Computed values

Al$_{3}$As$_{2}$N (I$\bar{4}$m2), under an applied pressure of 16 GPa | HSE06 | calculated bandgap 1.5 eV
ordered Hf$_{0.5}$Zr$_{0.5}$Pd$_{2}$ (Cmmm) | HSE06 | calculated bandgap 0.0 eV
BeCd$_{3}$S$_{2}$Te$_{2}$ (Cm) | HSE06 | calculated bandgap 1.6 eV
Al$_{2}$As$_{5}$GaIn$_{2}$ (R3m) | HISS | calculated bandgap 1.4 eV
VMo3N4 (P-6m2), +3.6% shear strain between [0001] and [1-100] | HSE06 | calculated bandgap 0.0 eV
Lu$_{4}$MgN$_{2}$Ti$_{2}$Zn (I4/mmm) | HSE06 | calculated bandgap 0.0 eV
Ag$_{3}$Ba$_{2}$LiY$_{2}$ (I4mm) | HISS | calculated bandgap 0.0 eV
rubidium hydrogen sulfide (P2$_{1}$/m) | vdW-DF3-opt1 | calculated bandgap 3.1 eV
Pb$_{3}$Se$_{2}$Sn$_{2}$Te$_{3}$ (R3m), -2.4% uniaxial strain parallel to [1$\bar{1}$00] | HSE06 | calculated bandgap 0.3 eV
AsRbZn (P$\bar{6}$m2), in the KZnAs lattice | HSE06 | calculated bandgap 1.2 eV
PbHg4SeTe4 (R3m), on the lattice of CdHg4SeTe4 | GAM | calculated bandgap 0.0 eV
Cu$_{2}$Mo (I4/mmm) | HSE06 | calculated bandgap 0.0 eV
NaPt$_{2}$S$_{3}$ (R$\bar{3}$m), in the NaPt$_{2}$Se$_{3}$ lattice | GW (G₀W₀@HSE06) | calculated bandgap 2.3 eV
AgAl$_{4}$Si (R$\bar{3}$m) | LDA | calculated bandgap 0.0 eV
La$_{2}$O$_{3}$Y (P$\bar{3}$m1) | HSE06 | calculated bandgap 0.0 eV
La3YBi4 (Cmmm), +6.75% shear strain between [100] and [001] | r2SCAN+SOC | calculated bandgap 0.0 eV